Computed values

DFT-PBE run on indium trifluoride (InF3) (No. 221), (110) in-plane biaxial strain of -1% finished: ρ = 3.911 g/cm^3, mean nearest-neighbor separation = 2.086 Å, shortest In nearest-neighbour distance = 2.076 Å, largest In–ligand distance in the first coordination shell = 2.096 Å, relative change in the (110) interplanar spacing = 0.956 %; vs experiment: unstrained InF3 (hexagonal, R-3c): density 4.39 g/cm³ (298 K)
DFT (LDA) run on Pb5SeTe4 (R-3m), -4.5% uniaxial strain along [11-20], other dimensions held finished: E_strained − E_unstrained = 19.75 meV atom⁻¹, tension-positive uniaxial stress = -4.734 GPa
DFT-PBE run on ordered Ta0.75Nb0.25C (No. 25) finished: cell volume per atom = 11.6 Å^3/atom
HSE06@PBE run on potassium dichloroargentate(I) (KAgCl2) (No. 123) finished: calculated bandgap energy = 2.88 eV